{"compound": "antiferrodistortive strontium titanate", "system": "Ti vacancy (VTi), charge -4, atom: Sr with 12 O at 2.57 to 2.98 Å, 3.2 Å from the defect", "method": "r²SCAN", "ground-state Bader charge of Sr [e]": 1.62, "change in Sr Bader charge relative to the perfect crystal [e]": -0.01}